Relaxed structures from a DFT study of Ir on Ge's site in Ge4SeS3 (P-1)

They can include metastable forms and reference structures, such as a clean host or a free molecule. Learned potentials proposed many of the starting structures, and made any amorphous part.

A periodic cell (Ge31IrS24Se8, charge +1), relaxed in r2SCAN+rVV10:
64
Lattice="2.3529 -11.3034 -0.0003 -11.5463 -0.0593 -0.0006 -3.515 2.8268 -10.6645" pbc="T T T"
Ge -6.742 -7.211 -9.7
Ge -4.717 -4.742 -9.658
Ge -12.515 -7.44 -9.579
Ge -13.729 -1.9 -9.486
Ge -8.042 -1.787 -9.469
Ge -5.683 0.933 -9.536
Ge -10.273 -4.628 -9.393
Ge -11.359 0.967 -9.45
S -9.046 -7.868 -9.25
S -4.591 -2.343 -9.251
S -3.403 -7.861 -9.249
S -13.762 0.545 -9.169
S -12.635 -5.05 -9.084
S -7.016 -4.924 -9.141
S -10.404 -2.217 -9.098
S -8.069 0.618 -9.126
S -4.023 -5.065 -7.355
Se -6.305 -7.777 -7.246
S -5.088 0.58 -7.162
Se -0.495 -7.847 -7.058
S -10.889 0.617 -7.072
S -9.758 -5.071 -7.041
Se -1.749 -2.163 -6.969
Se -7.509 -2.131 -6.975
Ge -3.862 -7.388 -6.87
Ge -9.524 -7.483 -6.832
Ge -1.688 -4.694 -6.766
Ge -4.971 -1.829 -6.842
Ge -2.715 0.939 -6.821
Ge -8.515 1.016 -6.783
Ge -7.404 -4.651 -6.691
Ge -10.771 -1.792 -6.735
Ge -11.143 -3.918 -3.971
Ge -5.389 -3.783 -3.953
Ge -8.857 -1.065 -3.955
Ge -7.814 -6.725 -3.933
Ge -10.105 -9.537 -3.809
Se -5.266 -6.338 -3.8
Ge -3.125 -0.944 -3.826
Ge -3.894 -9.462 -3.695
Ge -1.928 -6.97 -3.683
Se -10.98 -6.457 -3.654
S -8.761 -3.489 -3.682
Se -12.14 -0.753 -3.734
Se -6.321 -0.698 -3.664
S -7.721 -9.115 -3.62
S -3.021 -3.378 -3.639
S -1.727 -9.159 -2.697
S -8.128 -6.297 -1.565
S -5.849 -3.493 -1.578
S -0.056 -3.499 -1.614
S -9.266 -0.673 -1.601
S -4.782 -9.091 -1.53
S -2.441 -6.184 -1.507
S -3.432 -0.676 -1.358
Ge -7.124 -9.569 -1.271
S 1.138 -9.184 -1.344
Ge -4.838 -6.637 -1.299
Ge -8.253 -3.868 -1.319
Ge -2.466 -3.785 -1.304
Ge -11.622 -1.149 -1.269
Ge 1.079 -6.756 -1.174
Ge -5.814 -1.096 -1.191
Ir -1.022 -9.748 -0.438

A periodic cell (Ge31IrS24Se8, charge +3), relaxed in r2SCAN+rVV10 with forces of up to 0.11 eV/Å left:
64
Lattice="2.3529 -11.3034 -0.0003 -11.5463 -0.0593 -0.0006 -3.515 2.8268 -10.6645" pbc="T T T"
Ge -1.145 -7.384 -9.457
Ge -8.084 -1.786 -9.494
Ge -6.887 -7.496 -9.358
Ge -4.695 -4.849 -9.436
Ge -10.312 -4.665 -9.353
Ge -13.729 -1.98 -9.434
Ge -5.772 1 -9.422
Ge -11.43 0.933 -9.344
S -4.595 -2.416 -9.208
S -3.461 -7.936 -9.072
S -12.753 -5.056 -9.077
S -10.424 -2.234 -9.087
S -13.827 0.48 -9.113
S -8.108 0.637 -9.087
S -9.236 -7.944 -9.047
S -7.025 -5.074 -9.004
S -5.141 0.501 -7.162
S -4.061 -5.103 -7.102
Se -0.583 -7.88 -7.004
S -9.855 -5.058 -6.998
Se -7.55 -2.181 -7.015
S -10.938 0.546 -6.973
Se -6.371 -7.862 -6.874
Se -1.781 -2.186 -6.892
Ge -5.039 -1.902 -6.81
Ge -2.775 0.879 -6.779
Ge -9.647 -7.471 -6.672
Ge -3.888 -7.481 -6.686
Ge -1.721 -4.708 -6.749
Ge -10.799 -1.852 -6.717
Ge -8.57 0.917 -6.681
Ge -7.489 -4.692 -6.632
Ge -1.781 -6.66 -4.259
Ge -4.1 -9.484 -4.163
Ge -11.08 -3.794 -4.036
Ge -8.879 -1.075 -4.017
S -1.719 -9.092 -3.871
Ge -7.646 -6.754 -3.888
Ge -9.946 -9.448 -3.761
Se -10.897 -6.316 -3.841
Ge -5.279 -3.725 -3.826
Se -6.361 -0.7 -3.792
Se -5.127 -6.283 -3.691
S -8.728 -3.461 -3.685
Ge -3.097 -0.92 -3.645
Se -12.199 -0.639 -3.476
S -7.561 -9.15 -3.406
S -2.983 -3.249 -3.296
S -4.094 -9.141 -1.709
S -2.147 -6.607 -1.743
Ir -1.608 -9.036 -1.607
S -8.1 -6.272 -1.559
S 0.064 -3.464 -1.571
S -9.214 -0.707 -1.578
S 0.786 -8.94 -1.51
S -5.864 -3.377 -1.531
S -3.714 -0.079 -1.462
Ge -4.518 -6.788 -1.278
Ge -10.483 -6.615 -1.296
Ge -8.228 -3.849 -1.293
Ge -6.012 -0.923 -1.254
Ge -6.867 -9.682 -1.133
Ge -2.14 -4.022 -0.953
Ge -11.544 -1.171 -1.005

A periodic cell (Ge31IrS24Se8, charge -1), relaxed in r2SCAN+rVV10 with forces of up to 0.18 eV/Å left:
64
Lattice="2.3529 -11.3034 -0.0003 -11.5463 -0.0593 -0.0006 -3.515 2.8268 -10.6645" pbc="T T T"
Ge -6.697 -7.294 -10.052
Ge -4.745 -4.842 -9.629
Ge -13.742 -1.93 -9.463
Ge -5.742 0.948 -9.486
Ge -12.412 -7.57 -9.382
Ge -8.006 -1.814 -9.411
Ge -11.548 1.122 -9.404
Ge -10.212 -4.694 -9.323
S -3.412 -7.878 -9.229
S -7.027 -4.908 -9.161
S -4.562 -2.396 -9.237
S -9.545 -7.866 -9.076
S -10.368 -2.251 -9.084
S -13.899 0.489 -9.114
S -8.11 0.595 -9.088
S -12.579 -5.143 -9.048
Se -6.419 -7.782 -7.268
S -4.024 -5.119 -7.321
S -5.171 0.529 -7.112
S -10.963 0.615 -7.052
S -9.758 -5.084 -6.978
Se -1.732 -2.214 -6.953
Ge -3.992 -7.457 -6.852
Se -7.496 -2.174 -6.926
Se -0.698 -7.886 -6.84
Ge -9.669 -7.54 -6.75
Ge -1.676 -4.753 -6.755
Ge -7.361 -4.735 -6.756
Ge -4.983 -1.876 -6.835
Ge -2.82 0.891 -6.754
Ge -10.769 -1.781 -6.742
Ge -8.598 1.077 -6.746
Ge -7.684 -6.707 -3.996
Ge -5.34 -3.76 -3.96
Ge -9.936 -9.467 -3.861
Ge -11.119 -3.887 -3.936
Ge -8.869 -1.035 -3.923
Se -5.163 -6.301 -3.818
Ge -3.138 -0.896 -3.775
Ge -3.8 -9.426 -3.684
S -7.5 -9.108 -3.709
Ge -1.856 -6.962 -3.67
Se -12.147 -0.714 -3.72
Se -6.34 -0.666 -3.657
Se -10.924 -6.408 -3.643
S -8.741 -3.456 -3.642
S -2.988 -3.344 -3.635
S -1.609 -9.147 -2.688
S -8.014 -6.27 -1.609
S -5.796 -3.491 -1.576
S -0.05 -3.465 -1.589
S -9.298 -0.608 -1.57
S 1.426 -9.15 -1.487
S -4.731 -9.048 -1.54
S -2.388 -6.171 -1.499
Ge -7.168 -9.47 -1.325
Ge -4.781 -6.618 -1.288
Ge -8.194 -3.873 -1.29
Ge -2.456 -3.768 -1.284
S -3.449 -0.683 -1.336
Ge -10.334 -6.884 -1.185
Ge -11.649 -1.101 -1.247
Ge -5.844 -1.105 -1.169
Ir -0.974 -9.727 -0.398

A periodic cell (Ge31IrS24Se8, charge -1, atomic moments summing to 1.5 μB), relaxed in r2SCAN+rVV10 with forces of up to 0.15 eV/Å left:
64
Lattice="2.3529 -11.3034 -0.0003 -11.5463 -0.0593 -0.0006 -3.515 2.8268 -10.6645" pbc="T T T"
Ge -6.655 -7.239 -9.925
Ge -4.653 -4.826 -9.853
Ge -12.447 -7.497 -9.422
Ge -8 -1.824 -9.404
Ge -2.333 -1.747 -9.431
Ge -5.643 0.895 -9.403
Ge -11.504 1.087 -9.406
Ge -10.216 -4.674 -9.338
S -3.373 -7.885 -9.249
S -6.974 -4.945 -9.213
S -9.343 -7.874 -9.132
S -12.579 -5.084 -9.062
S -10.373 -2.248 -9.083
S -4.656 -2.077 -9.136
S -13.874 0.611 -9.079
S -8.049 0.58 -9.096
S -4.01 -5.052 -7.386
Se -6.345 -7.788 -7.316
S -10.926 0.615 -7.056
S -9.693 -5.082 -7.003
S -5.178 0.689 -7.012
Se -0.611 -7.793 -6.877
Ge -3.91 -7.373 -6.884
Se -7.498 -2.181 -6.929
Se -1.751 -2.152 -6.948
Ge -9.587 -7.512 -6.795
Ge -7.294 -4.729 -6.787
Ge -1.713 -4.692 -6.763
Ge -4.976 -1.752 -6.802
Ge -8.556 1.051 -6.772
Ge -10.783 -1.789 -6.742
Ge -2.796 0.994 -6.717
Ge -5.365 -3.835 -3.97
Ge -7.75 -6.731 -3.94
Ge -11.143 -3.902 -3.94
Ge -8.868 -1.072 -3.932
Ge -10.032 -9.501 -3.82
Se -5.218 -6.368 -3.783
Ge -3.14 -1.021 -3.847
Ge -3.846 -9.48 -3.693
S -7.618 -9.122 -3.652
Ge -1.891 -6.99 -3.66
S -2.996 -3.466 -3.665
Se -12.152 -0.737 -3.726
Se -10.961 -6.424 -3.618
S -8.766 -3.489 -3.641
Se -6.343 -0.714 -3.64
S -1.66 -9.206 -2.717
S -8.069 -6.299 -1.562
S -5.835 -3.538 -1.587
S -0.08 -3.465 -1.588
S -9.295 -0.654 -1.579
S -4.746 -9.112 -1.523
S -2.407 -6.209 -1.482
S 1.278 -9.169 -1.415
S -3.417 -0.808 -1.437
Ge -7.131 -9.541 -1.274
Ge -8.225 -3.886 -1.273
Ge -2.49 -3.771 -1.29
Ge -11.664 -1.109 -1.254
Ge -4.794 -6.665 -1.25
Ge -5.768 -1.148 -1.168
Ge -10.397 -6.85 -1.136
Ir -0.956 -9.8 -0.456

A periodic cell (Ge31IrS24Se8, charge -3), relaxed in r2SCAN+rVV10 with forces of up to 0.38 eV/Å left:
64
Lattice="2.3529 -11.3034 -0.0003 -11.5463 -0.0593 -0.0006 -3.515 2.8268 -10.6645" pbc="T T T"
Ge -6.732 -7.327 -10.223
Ge -4.671 -4.832 -10.181
Ge -7.991 -1.807 -9.387
Ge -2.427 -1.704 -9.425
Ge -5.718 0.994 -9.364
Ge -11.597 1.227 -9.411
S -3.542 -7.804 -9.261
Ge -12.534 -7.49 -9.348
S -7.017 -4.954 -9.317
Ge -10.238 -4.702 -9.319
S -9.637 -7.779 -9.073
S -12.625 -5.078 -9.058
S -10.381 -2.233 -9.107
S -4.723 -1.908 -9.104
S -8.095 0.615 -9.087
S -13.926 0.649 -9.049
Se -6.488 -7.747 -7.074
S -4.015 -4.984 -7.09
S -10.983 0.665 -7.071
S -9.71 -5.042 -6.983
Ge -7.251 -4.765 -6.956
Se -1.773 -2.129 -6.955
S -5.258 0.766 -6.979
Se -7.513 -2.185 -6.926
Se -0.76 -7.736 -6.788
Ge -9.697 -7.465 -6.763
Ge -4.006 -7.334 -6.832
Ge -10.823 -1.738 -6.785
Ge -5.013 -1.686 -6.813
Ge -1.718 -4.682 -6.689
Ge -8.627 1.102 -6.726
Ge -2.887 1.056 -6.693
Ge -5.245 -3.963 -4.155
Ge -7.582 -6.796 -4.119
Ge -3.086 -1.119 -3.975
Ge -9.92 -9.474 -3.885
Ge -11.137 -3.893 -3.929
Ge -8.863 -1.08 -3.935
Ge -3.828 -9.515 -3.762
Se -5.099 -6.454 -3.774
Se -12.114 -0.727 -3.789
S -7.476 -9.172 -3.72
Ge -1.854 -7 -3.679
S -2.903 -3.572 -3.747
Se -6.335 -0.747 -3.708
Se -10.938 -6.405 -3.616
S -8.762 -3.486 -3.632
S -1.61 -9.272 -2.836
S -7.979 -6.324 -1.673
S -5.77 -3.621 -1.72
S -4.684 -9.159 -1.562
S -0.105 -3.4 -1.582
S -3.336 -0.973 -1.59
S -9.313 -0.619 -1.577
S 1.429 -9.178 -1.521
S -2.344 -6.254 -1.487
Ge -7.149 -9.495 -1.323
Ge -8.129 -3.952 -1.302
Ge -2.52 -3.665 -1.317
Ge -5.683 -1.254 -1.267
Ge -0.154 -0.979 -1.284
Ge -10.272 -6.879 -1.15
Ge -4.71 -6.712 -1.187
Ir -1.071 -9.799 -0.574

A periodic cell (Ge31IrS24Se8, charge -2, atomic moments summing to 0.7 μB), relaxed in r2SCAN+rVV10 with forces of up to 0.27 eV/Å left:
64
Lattice="2.3529 -11.3034 -0.0003 -11.5463 -0.0593 -0.0006 -3.515 2.8268 -10.6645" pbc="T T T"
Ge -6.663 -7.32 -10.094
Ge -4.686 -4.863 -9.95
Ge -12.443 -7.519 -9.401
Ge -7.985 -1.828 -9.402
Ge -2.363 -1.741 -9.446
Ge -5.671 0.923 -9.406
Ge -11.556 1.152 -9.413
S -3.406 -7.878 -9.267
S -7.016 -4.929 -9.26
Ge -10.205 -4.69 -9.342
S -9.509 -7.839 -9.096
S -12.577 -5.099 -9.083
S -10.368 -2.245 -9.11
S -4.672 -2.04 -9.137
S -13.908 0.612 -9.082
S -8.067 0.587 -9.106
S -4.018 -5.049 -7.402
Se -6.387 -7.779 -7.299
S -10.948 0.633 -7.075
S -9.711 -5.066 -7.005
Se -1.763 -2.153 -6.97
S -5.212 0.705 -7.019
Ge -3.96 -7.366 -6.893
Ge -7.277 -4.745 -6.874
Se -7.509 -2.175 -6.928
Se -0.677 -7.783 -6.843
Ge -9.64 -7.5 -6.781
Ge -1.73 -4.703 -6.786
Ge -10.797 -1.773 -6.781
Ge -4.996 -1.737 -6.818
Ge -8.574 1.083 -6.777
Ge -2.838 1.005 -6.722
Ge -7.696 -6.729 -4.009
Ge -11.156 -3.887 -3.955
Ge -5.349 -3.845 -4.024
Ge -8.886 -1.052 -3.953
Ge -9.959 -9.469 -3.877
Ge -3.153 -1.026 -3.87
Se -5.182 -6.365 -3.811
Se -12.163 -0.718 -3.754
Ge -3.822 -9.466 -3.728
S -7.522 -9.121 -3.723
Ge -1.875 -7.001 -3.677
S -8.778 -3.471 -3.661
S -2.985 -3.478 -3.696
Se -6.363 -0.702 -3.692
Se -10.957 -6.406 -3.638
S -1.618 -9.225 -2.751
S -4.725 -9.1 -1.562
S -8.043 -6.284 -1.62
S -5.827 -3.554 -1.639
S -0.093 -3.441 -1.605
S -9.316 -0.621 -1.597
S 1.398 -9.148 -1.507
S -2.387 -6.219 -1.497
S -3.439 -0.849 -1.473
Ge -7.158 -9.493 -1.333
Ge -8.212 -3.885 -1.305
Ge -2.501 -3.758 -1.305
Ge -0.14 -1.019 -1.276
Ge -10.355 -6.873 -1.165
Ge -4.768 -6.674 -1.247
Ge -5.793 -1.171 -1.22
Ir -0.97 -9.807 -0.476

A periodic cell (Ge31IrS24Se8, atomic moments summing to 0.8 μB), relaxed in r2SCAN+rVV10 with forces of up to 0.13 eV/Å left:
64
Lattice="2.3529 -11.3034 -0.0003 -11.5463 -0.0593 -0.0006 -3.515 2.8268 -10.6645" pbc="T T T"
Ge -6.722 -7.241 -9.903
Ge -4.713 -4.788 -9.658
Ge -12.469 -7.501 -9.459
Ge -13.741 -1.908 -9.459
Ge -5.702 0.926 -9.493
Ge -8.016 -1.814 -9.425
Ge -11.471 1.052 -9.426
Ge -10.235 -4.67 -9.339
S -9.304 -7.884 -9.157
S -3.39 -7.87 -9.249
S -7.012 -4.925 -9.155
S -4.575 -2.357 -9.231
S -12.602 -5.094 -9.051
S -10.378 -2.246 -9.078
S -13.846 0.523 -9.128
S -8.079 0.593 -9.101
Se -6.36 -7.784 -7.306
S -4.017 -5.091 -7.34
S -10.927 0.609 -7.063
S -5.137 0.56 -7.114
S -9.744 -5.091 -6.998
Se -0.601 -7.863 -6.934
Ge -3.931 -7.421 -6.874
Se -7.498 -2.169 -6.938
Se -1.739 -2.187 -6.946
Ge -9.589 -7.531 -6.798
Ge -4.977 -1.851 -6.829
Ge -2.773 0.919 -6.773
Ge -8.562 1.053 -6.767
Ge -7.368 -4.711 -6.721
Ge -1.678 -4.723 -6.746
Ge -10.767 -1.79 -6.73
Ge -11.132 -3.897 -3.951
Ge -7.748 -6.717 -3.947
Ge -5.37 -3.777 -3.937
Ge -8.864 -1.051 -3.933
Ge -10.02 -9.492 -3.817
Se -5.214 -6.326 -3.791
Ge -3.136 -0.933 -3.802
Ge -3.846 -9.455 -3.67
S -7.609 -9.109 -3.653
Ge -1.884 -6.969 -3.675
S -8.753 -3.47 -3.655
Se -12.15 -0.725 -3.715
Se -10.949 -6.424 -3.641
S -3.008 -3.373 -3.63
Se -6.334 -0.689 -3.624
S -1.657 -9.162 -2.702
S -8.071 -6.277 -1.574
S -5.834 -3.481 -1.553
S -0.056 -3.477 -1.597
S -9.283 -0.645 -1.581
S -4.751 -9.08 -1.509
S -2.409 -6.184 -1.499
S 1.283 -9.146 -1.403
Ge -7.137 -9.529 -1.274
Ge -4.801 -6.628 -1.275
Ge -8.236 -3.864 -1.291
Ge -2.459 -3.779 -1.288
Ge -11.639 -1.123 -1.25
S -3.432 -0.694 -1.349
Ge -10.398 -6.841 -1.169
Ge -5.803 -1.1 -1.147
Ir -0.966 -9.747 -0.44

A periodic cell (Ge31IrS24Se8, charge +2, atomic moments summing to 0.7 μB), relaxed in r2SCAN+rVV10 with forces of up to 0.20 eV/Å left:
64
Lattice="2.3529 -11.3034 -0.0003 -11.5463 -0.0593 -0.0006 -3.515 2.8268 -10.6645" pbc="T T T"
Ge -1.126 -7.376 -9.475
Ge -6.872 -7.465 -9.375
Ge -4.662 -4.803 -9.407
Ge -2.214 -1.873 -9.44
Ge -8.075 -1.805 -9.45
Ge -11.455 0.954 -9.356
Ge -5.766 1 -9.413
Ge -10.306 -4.651 -9.35
S -4.613 -2.371 -9.173
S -9.222 -7.912 -9.063
S -3.443 -7.927 -9.091
S -12.737 -5.05 -9.084
S -10.427 -2.23 -9.072
S -13.851 0.523 -9.106
S -8.107 0.626 -9.083
S -7.004 -5.047 -8.991
S -4.037 -5.098 -7.076
S -5.151 0.521 -7.128
Se -0.575 -7.853 -7.004
S -9.841 -5.049 -6.99
Se -7.553 -2.173 -6.959
S -10.956 0.571 -6.983
Se -6.355 -7.855 -6.898
Se -1.785 -2.169 -6.911
Ge -5.036 -1.876 -6.777
Ge -2.783 0.905 -6.772
Ge -9.637 -7.457 -6.681
Ge -3.863 -7.483 -6.707
Ge -1.683 -4.693 -6.738
Ge -10.816 -1.827 -6.7
Ge -8.584 0.93 -6.683
Ge -7.477 -4.687 -6.617
Ge -1.834 -6.633 -4.181
Ge -4.144 -9.49 -4.142
Ge -11.091 -3.805 -3.993
Ge -8.886 -1.085 -3.991
S -1.764 -9.065 -3.864
Ge -7.64 -6.765 -3.881
Ge -5.259 -3.781 -3.852
Ge -9.954 -9.451 -3.799
Se -10.919 -6.323 -3.807
Ge -3.122 -0.961 -3.75
Se -6.379 -0.702 -3.761
Se -5.116 -6.339 -3.683
S -8.729 -3.473 -3.654
Se -12.19 -0.662 -3.582
S -7.557 -9.162 -3.436
S -2.943 -3.323 -3.371
S -4.099 -9.164 -1.687
S -2.14 -6.656 -1.693
Ir -1.607 -9.091 -1.611
S -9.242 -0.698 -1.563
S 0.768 -8.974 -1.535
S -8.09 -6.292 -1.55
S 0.046 -3.451 -1.548
S -5.825 -3.409 -1.542
S -3.681 -0.136 -1.508
Ge -4.514 -6.815 -1.252
Ge -10.476 -6.664 -1.277
Ge -8.19 -3.865 -1.276
Ge -6.882 -9.677 -1.151
Ge -5.946 -0.958 -1.238
Ge -11.601 -1.117 -1.113
Ge -2.19 -3.985 -1.03

A periodic cell (Ge31IrS24Se8, charge -1), relaxed in r2SCAN+rVV10 with forces of up to 0.14 eV/Å left:
64
Lattice="2.3529 -11.3034 -0.0003 -11.5463 -0.0593 -0.0006 -3.515 2.8268 -10.6645" pbc="T T T"
Ir -12.832 -7.189 -10.265
Ge -6.747 -7.422 -9.453
Ge -5.706 1.052 -9.456
Ge -10.412 -4.531 -9.406
Ge -13.683 -1.947 -9.38
Ge -7.99 -1.773 -9.411
Ge -11.354 0.974 -9.355
S -3.42 -7.807 -9.307
Ge -4.48 -4.64 -9.344
S -9.073 -7.887 -9.133
S -6.873 -5.015 -9.055
S -12.752 -4.761 -9.144
S -4.54 -2.227 -9.068
S -13.752 0.541 -9.142
S -8.066 0.65 -9.079
S -10.349 -2.135 -9.031
Se -0.596 -7.657 -7.861
S -9.778 -5.007 -7.082
S -5.122 0.685 -7.105
Se -6.182 -7.821 -6.964
S -3.929 -5.034 -7.015
S -10.869 0.675 -6.961
Ge -9.803 -7.425 -6.914
Ge -3.626 -7.431 -6.876
Se -7.465 -2.156 -6.925
Se -1.717 -2.043 -6.864
Ge -2.776 1.261 -6.928
Ge -1.536 -4.627 -6.774
Ge -7.405 -4.7 -6.711
Ge -4.945 -1.72 -6.72
Ge -8.48 0.985 -6.702
Ge -10.756 -1.723 -6.64
Ge -5.307 -3.862 -3.953
Ge -7.795 -6.845 -3.867
Ge -2.026 -6.804 -3.906
Ge -11.145 -3.997 -3.93
Ge -8.94 -1.135 -3.87
Ge -2.994 -1.111 -3.924
Ge -9.937 -9.705 -3.839
Ge -4.312 -9.518 -3.818
Se -11.022 -6.594 -3.811
Se -5.272 -6.408 -3.717
S -8.74 -3.545 -3.663
S -2.93 -3.531 -3.656
Se -6.402 -0.724 -3.713
S -1.926 -9.179 -3.56
Se -12.098 -0.839 -3.434
S -7.644 -9.232 -3.343
S -2.423 -6.394 -1.554
S -8.193 -6.289 -1.562
S 0.035 -3.812 -1.612
S -5.809 -3.53 -1.594
S -3.524 -0.708 -1.56
S 1.077 -9.128 -1.466
S -9.154 -0.782 -1.469
S -4.88 -9.151 -1.408
Ge 0.934 -6.535 -1.278
Ge -2.299 -3.953 -1.3
Ge -8.22 -3.875 -1.316
Ge -1.332 -9.623 -1.177
Ge -4.817 -6.717 -1.203
Ge -5.876 -1.119 -1.238
Ge -7.227 -9.853 -1.03
Ge -0.009 -0.893 -0.613

A periodic cell (Ge31IrS24Se8, charge -3), relaxed in r2SCAN+rVV10 with forces of up to 0.15 eV/Å left:
64
Lattice="2.3529 -11.3034 -0.0003 -11.5463 -0.0593 -0.0006 -3.515 2.8268 -10.6645" pbc="T T T"
Ir -1.577 -6.943 -10.599
Ge -6.787 -7.489 -9.365
Ge -4.441 -4.655 -9.379
Ge -10.262 -4.63 -9.381
Ge -13.708 -1.814 -9.37
Ge -8.007 -1.778 -9.427
Ge -11.463 1.038 -9.352
Ge -5.656 1.044 -9.388
S -12.596 -4.988 -9.155
S -3.396 -7.895 -9.145
S -4.554 -2.223 -9.06
S -8.071 0.624 -9.059
S -9.156 -7.868 -9.002
S -6.831 -5.052 -9.042
S -10.365 -2.196 -9.049
S -13.814 0.6 -9.007
S -3.86 -5.09 -7.051
Se -0.514 -7.79 -6.999
S -9.712 -5.032 -6.999
S -10.881 0.612 -6.973
S -5.122 0.626 -7.006
Se -6.245 -7.836 -6.881
Se -7.472 -2.169 -6.93
Se -1.704 -2.15 -6.885
Ge -3.665 -7.503 -6.819
Ge -1.472 -4.726 -6.82
Ge -7.355 -4.69 -6.685
Ge -10.745 -1.784 -6.675
Ge -4.962 -1.761 -6.702
Ge -8.499 0.95 -6.686
Ge -9.626 -7.455 -6.622
Ge -2.742 1.065 -6.616
Ge -1.82 -6.829 -4.204
Ge -9.868 -9.562 -4.081
Ge -4.173 -9.491 -3.915
Ge -7.702 -6.762 -3.898
Se -10.89 -6.429 -3.854
Ge -11.138 -3.863 -3.91
Ge -5.283 -3.884 -3.883
Ge -3.099 -1.081 -3.901
S -1.736 -9.213 -3.809
Ge -8.994 -0.999 -3.79
Se -5.166 -6.407 -3.68
S -8.758 -3.431 -3.658
Se -6.433 -0.729 -3.737
S -2.925 -3.487 -3.595
Se -12.177 -0.699 -3.511
S -7.62 -9.124 -3.442
S 0.956 -8.975 -1.765
S -2.228 -6.376 -1.688
S -4.383 -9.227 -1.591
S -8.156 -6.223 -1.576
S 0.06 -3.695 -1.585
S -5.834 -3.49 -1.557
S -3.602 -0.6 -1.579
S -9.285 -0.642 -1.454
Ge -1.461 -9.45 -1.406
Ge 0.963 -6.496 -1.337
Ge -2.255 -4.001 -1.266
Ge -8.253 -3.822 -1.316
Ge -5.949 -1.049 -1.254
Ge -4.542 -6.897 -1.229
Ge -7.425 -9.55 -0.911
Ge -0.198 -0.658 -0.866

A periodic cell (Ge31IrS24Se8, charge -3), relaxed in r2SCAN+rVV10 with forces of up to 0.15 eV/Å left:
64
Lattice="2.3529 -11.3034 -0.0003 -11.5463 -0.0593 -0.0006 -3.515 2.8268 -10.6645" pbc="T T T"
S -1.941 -4.535 -9.648
Ge -6.929 -7.341 -9.391
Ge -13.682 -2.037 -9.416
Ge -8.074 -1.868 -9.4
Ge -4.389 -4.687 -9.294
Ge -11.513 1.025 -9.347
Ge -5.605 1.143 -9.328
S -10.362 -2.352 -9.112
S -4.576 -2.224 -9.111
S -8.014 0.633 -9.085
S -13.849 0.685 -9.115
S -3.271 -7.773 -9.044
Ge -10.641 -5.397 -9.006
S -7.166 -5.009 -9.045
S -9.229 -7.887 -8.943
Ir -1.212 -6.283 -8.375
Se -1.666 -2.274 -6.96
S -10.91 0.571 -7.02
S -5.105 0.606 -7.007
Se -6.333 -7.826 -6.935
S -4.057 -4.993 -6.901
Se -7.487 -2.185 -6.913
Ge -3.802 -7.406 -6.764
S -9.727 -5.137 -6.77
Ge -10.716 -1.869 -6.837
Ge -4.964 -1.807 -6.78
Ge -2.692 0.882 -6.8
Ge -8.536 0.963 -6.763
Se -0.459 -7.907 -6.735
Ge -7.354 -4.738 -6.716
Ge -1.563 -4.866 -6.488
Ge -9.55 -7.513 -6.413
Ge -1.822 -6.811 -4.112
Ge -9.891 -9.572 -4.018
Ge -7.626 -6.795 -3.971
Ge -11.057 -3.927 -4.031
Ge -5.297 -3.88 -3.955
Ge -4.137 -9.536 -3.949
Se -10.893 -6.437 -3.86
Ge -8.842 -1.18 -3.949
Ge -3.099 -1.101 -3.933
S -7.511 -9.21 -3.654
Se -5.117 -6.401 -3.705
Se -12.125 -0.785 -3.746
Se -6.34 -0.754 -3.696
S -1.771 -9.218 -3.634
S -8.686 -3.558 -3.608
S -2.953 -3.485 -3.594
S 1.181 -9.18 -1.681
S -4.644 -9.181 -1.57
S -8.008 -6.407 -1.6
S -2.277 -6.325 -1.623
S -5.769 -3.539 -1.56
S -0.026 -3.507 -1.612
S -9.244 -0.728 -1.59
S -3.462 -0.669 -1.553
Ge -7.035 -9.597 -1.276
Ge -1.193 -9.544 -1.267
Ge -10.401 -6.819 -1.279
Ge -4.63 -6.741 -1.181
Ge -8.142 -4.001 -1.213
Ge -2.377 -3.944 -1.223
Ge -11.636 -1.173 -1.235
Ge -5.835 -1.121 -1.169
